Computed values

AgZn (P-6m2) was studied in WC, where its DOS near E_F (about ±0.2 eV) equals 0.302 states/eV per atom and its mean Fermi speed equals 11.59 10⁵ m/s.

A sheet of IrO2 (+2% biaxial strain in its plane) was studied in PBEsol, where its vacuum work function equals 6.30 eV.

Sn4S5Se3 (Cm, #8) (-0.5% biaxial strain in the (001) plane) was studied in PBEsol, where its electron effective mass m* equals 0.36 m_0.

Within PBEsol, KLiTe (P4/nmm, #129) is found to have a computed electronic band gap of 2.49 eV.

Within PBE, VZn3 (Pm-3m, #221) (-4.5% biaxial strain in the (001) plane, other dimensions held) (remark: without LO-TO splitting) is found to have a maximum zone-center phonon frequency (no LO-TO splitting) of 311 cm-1.

CSi7 (Pmm2, #25) was studied in PBE, where its volume per atom equals 17.5 Å^3/atom.

Within GW (G0W0@PBE), zinc-blende AlSb (+3% biaxial strain in the (111) plane, other dimensions held) is found to have a computed electronic band gap of 1.30 eV. Experimentally, unstrained AlSb (zincblende, F-43m) has a band gap of 1.6 eV (0 K).

SnSrTi2O6 (P4/mmm, #123) was studied in PBE, where its volume per atom equals 12.3 Å^3/atom.

Within r2SCAN, In3Pb2Se2 (R-3m, #166) is found to have an enthalpy of formation of -0.06 eV atom⁻¹.

ReO3 (P6322) was studied in MACE-MPA-0 (machine-learned potential) (remark: without LO-TO splitting), where its maximum zone-center phonon frequency (no LO-TO splitting) equals 817 cm-1.

Within PBE, ZrHfSi2 (Pmmn, #59) is found to have a DOS near E_F (about ±0.2 eV) of 0.419 states/eV per atom.

MoMnCo21B6 (F-43m, #216) was studied in PBE, where its highest spin moment of any atom equals 2.820 Bohr magnetons.

Within MACE-MPA-0 (machine-learned potential), Cd2In3GaO8 (R-3m) is found to have an elastic stiffness coefficient c44 of 41.81 GPa.

A sheet of Ga2Te2ClI (+1.5% biaxial strain in its plane) was studied in rSCAN (remark: doubtful), where its CBM depth below vacuum equals 4.46 eV.

Within PBE, a freestanding sheet of V2MoReS8 (+4.5% uniaxial strain in its plane, at right angles to a shortest lattice vector) is found to have a DOS near E_F (about ±0.2 eV) of 0.328 states/eV per atom, a strain energy of 18.00 meV/atom and an in-plane uniaxial stress (+ tensile, − compressive) of 4.505 N/m.

Within PET-OMAD-S (machine-learned potential), Ag5InSn2 (Pmm2) (at 2 GPa) is found to have a volume per atom of 18.8 Å^3/atom.

Ba2AlNbO6 (Fm-3m, #225) was studied in PBEsol, where its computed min. direct gap equals 3.068 eV.

CrTaTe4 (P2/m, #10) was studied in LAK, where its magnetization M equals 0.46 μB per atom.

Within r2SCAN, InGaS3 (P63/mmc, #194) is found to have an enthalpy of formation of -0.67 eV atom⁻¹.

Ge7SeTe6 (R3, #146) (-3.6% biaxial strain in the (0001) plane) was studied in r2SCAN, where its volume per atom equals 27.2 Å^3/atom.

Within PBE, SiAs2O7 (P63/m, #176) (remark: without LO-TO splitting) is found to have a maximum zone-center phonon frequency (no LO-TO splitting) of 1036 cm-1.

Within PBE, a freestanding sheet of TaTeSe (remark: without LO-TO splitting) is found to have a maximum zone-center phonon frequency (no LO-TO splitting) of 233 cm-1.

Within r2SCAN, Pt3Cd3Ga2 (Pmm2) is found to have a computed electronic band gap of 0.00 eV.

Within r2SCAN+SOC, In3AlN4 (Pm) is found to have a volume per atom of 14.1 Å^3/atom.

Within PW91, CoFe (P-6m2) (remark: not the ground state) is found to have a computed electronic band gap of 0.00 eV. As measured, CoFe (phase not stated) has a band gap of 0 eV (metallic, no gap).

BaAuInAs2 (P3m1, #156) (-1.5% uniaxial strain along [0001]) was studied in optB88-vdW, where its volume per atom equals 28.8 Å^3/atom.

TlInP2 (P4/mmm) was studied in PBEsol, where its DOS near E_F (about ±0.2 eV) equals 0.374 states/eV per atom and its mean Fermi speed equals 8.413 10⁵ m/s.

InGaSe2 (P4/mmm, #123) (+3% biaxial strain in the (001) plane) was studied in SCAN, where its DOS near E_F (about ±0.2 eV) equals 0.383 states/eV per atom and its avg. in-plane stress (+ = tension) equals 1.957 GPa.

VCo2NiSi2 (Pmc21) was studied in r2SCAN, where its magnetization M equals 0.48 μB per atom.

Sr3ZrIrO7 (I4mm, #107) was studied in HSE06, where its computed electronic band gap equals 0.00 eV.

Within MACE-MPA-0+D3(BJ) (machine-learned potential), Mg3ZnSe4 (P3m1, #156) is found to have an enthalpy of formation of -1.10 eV atom⁻¹.

Hf2Zr3O10 (C2/m) was studied in PBE (remark: doubtful: it includes the strain energy of another functional's geometry), where its enthalpy of formation equals -3.38 eV atom⁻¹.